When orthorhombic RhSbTa5V in Pmm2, no. 25 is calculated with r2SCAN+rVV10, the magnetic moment is 0.2 μB/atom.
We ran r²SCAN on YCuPb in P63/mmc and found that its bulk modulus is 75 GPa.
When cubic C12O12Ru4S4 in I-43m, no. 217 (under an applied pressure of 1.5 GPa) is calculated with GLLB-SC (remark: doubtful), the hole mass (harmonic mean over directions) is 6.996 m_e.
We ran r²SCAN on trigonal Cd5MgS3Te3 in P3m1, no. 156 and found that its hole mass (harmonic mean over directions) is 0.317 m_e.